Task: estimate the HSE result for H-phase CSTi2 (relaxed using the r2SCAN functional).
Answer: G/A (ballistic) across (0001) 0.199 ×10¹⁵ S/m², G/A (ballistic) across (10-10) 0.265 ×10¹⁵ S/m², G/A (ballistic) across (11-20) 0.268 ×10¹⁵ S/m² and G/A (ballistic) across (10-11) 0.265 ×10¹⁵ S/m²

Q: What does transition-state theory with Eckart tunneling on r2SCAN-D4//ωB97X-D3(BJ) give for the gas-phase silylation MoO2Br2 + SiH2Cl2 → MoO2(SiHCl2)Br + HBr (remark: not checked against measurements)?
A: The log10 of the high-pressure-limit rate constant (cm³ molecule⁻¹ s⁻¹) at 100 °C is -36.8, the log10 of the high-pressure-limit rate constant (cm³ molecule⁻¹ s⁻¹) at 200 °C is -32.1, the log10 of the high-pressure-limit rate constant (cm³ molecule⁻¹ s⁻¹) at 300 °C is -29.0 and the log10 of the high-pressure-limit rate constant (cm³ molecule⁻¹ s⁻¹) at 400 °C is -26.8.

Q: What does optB88-vdW//rev-vdW-DF2 give for the MoSi2(10-11) surface reaction MoCl2* → MoCl* + Cl* (hexagonal crystal structure, Si-terminated slab) (remark: this method puts whole depositions too far uphill; a bond is so stretched that an adsorbate may be little more than its pieces)?
A: The ΔEr (each adsorbed species calculated separately) is -0.36 eV.

Q: What does r²SCAN give for B migration by the vacancy mechanism in rock-salt TiC (Fm-3m) (path: the lowest for long-range travel, on C's site, paired with a vacancy of C) (remark: a rival form or path lies close; not checked against measurements)?
A: The lowest principal value of the elastic dipole difference, saddle point minus orientation-averaged ground state (positive = expansive) is -7.1 eV, the intermediate principal component of the activation elastic dipole, saddle point minus orientation-averaged ground state (positive if it expands the crystal) is 3.3 eV and the max. principal value of the migration dipole tensor, transition state minus orientational average of the ground state (> 0 for expansion) is 25.7 eV.